Computed values

BN [F-43m], Cu replacing B, charge +1, spin 3/2, about Td symmetry, nucleus: Cu with 4 N at 1.80 Å, part of the defect and with the most spin | PBEsol on HSE06 geometries (remark: transition-metal guests' couplings missed their lab check; the orbital term is left out, and may be large) | anisotropic part (A∥ − A_iso)/2 of the ⁶³Cu hyperfine interaction 0.00 MHz
α-Al2O3 [R-3c], Ga on Al's site next to interstitial Cu, charge +3, spin 1, about C1 symmetry, nucleus: Cu with 6 O at 1.90 to 1.92 Å and 1 Al at 2.28 Å, part of the defect and with the most spin | r²SCAN on HSE06 geometries (remark: transition-metal guests' couplings missed their lab check; the orbital term is left out, and may be large) | anisotropic part (A∥ − A_iso)/2 of the ⁶³Cu hyperfine interaction -8.01 MHz
m-HfO2, Sn replacing Hf neighboring a Cu interstitial defect, charge +2, spin 1/2, about C1 symmetry, nucleus: Cu with 4 O at 1.90 to 1.93 Å, 1 Sn at 2.53 Å and 1 Hf at 2.56 Å, part of the defect and with the most spin | PBEsol on HSE06 geometries (remark: transition-metal guests' couplings missed their lab check; the orbital term is left out, and may be large) | anisotropic part (A∥ − A_iso)/2 of the ⁶³Cu hyperfine interaction -206 MHz
zincite (ZnO), Cu replacing Zn neighboring Na replacing Zn, charge 0, spin 1, about Cs symmetry, nucleus: Cu with 4 O at 1.84 to 1.93 Å, part of the defect and with the most spin | DD-PBE0 on HSE06 geometries (remark: transition-metal guests' couplings missed their lab check; the orbital term is left out, and may be large) | anisotropic part (A∥ − A_iso)/2 of the ⁶³Cu hyperfine interaction -37.6 MHz